Simulation summary

The (001) surface of B20 MnSi (6.7 Å thick) was studied in DFT-PBEsol, where its average nearest-neighbour interatomic distance equals 2.325 Å, its film thickness measured between the outermost atomic centers equals 5.268 Å and its smallest interatomic separation equals 2.304 Å. Within DFT-PBEsol, the (100) surface of orthorhombic NiPtGeSi (space group Pmn2₁) (3.5 Å thick) is found to have an average nearest-neighbour interatomic distance of 2.358 Å, a film thickness measured between the outermost atomic centers of 2.902 Å and a smallest interatomic separation of 2.318 Å. The (010) surface of PdAuSn8 (space group C222) (5.8 Å film) was studied in PET-OMat-S (machine-learned potential), where its surface formation energy equals 0.28 J/m². Within DFT-PBE, tetragonal Al₆Ni₂IrRu₃ (space group P4mm) is found to have an electronic density of states near the Fermi level (within about 0.4 eV) of 0.373 states/eV per atom. tetragonal Cd₅S₃Se₂ (space group I4̄m2) was studied in DFT (r2SCAN), where its a-axis lattice constant equals 4.237 Å and its length of lattice vector c equals 29.85 Å. Within SevenNet-0 (machine-learned potential), orthorhombic NiPtGe₂ (space group Pmn2₁) is found to have a volume of 15.3 Å³ per atom. Within MACE-MPA-0+D3(BJ) (machine-learned potential), trigonal TiHfS₄ (space group P3̄m1) is found to have a volume of 20.3 Å³ per atom. Within rev-vdW-DF2, a two-dimensional structure of orthorhombic BN (space group Fmm2) (4-layer stack) is found to have an electron effective mass of 0.42 m₀. Within PBE+D3, the point defect Bi_Ge (site 1 of 4) in orthorhombic Sn₂Si₃CGe₄ (space group Imm2) (dopant: Bi, 12.5%) is found to have an electronic density of states near the Fermi level (within about 0.4 eV) of 0.150 states/eV per atom. Within DFT (r2SCAN), the (010) surface of Sr3P4 (space group Fdd2) (4.3 Å film) is found to have an average nearest-neighbour interatomic distance of 2.578 Å, a film thickness measured between the outermost atomic centers of 2.710 Å and a smallest interatomic separation of 2.257 Å. Within SevenNet-l3i5 (machine-learned potential), the point defect Ge_Al in trigonal AgSb₂AlTe₅ (space group P3m1) (on 1 of 4 sublattice sites) (remark: doubtful: it includes the strain energy of another functional's geometry) is found to have a substitution energy E_sub of 0.48 eV. Within DFT-PBEsol, Li substituting for Cu in Cu (space group Fm-3m) (1 in 27) is found to have an electronic density of states near the Fermi level (within about 0.4 eV) of 0.288 states/eV per atom.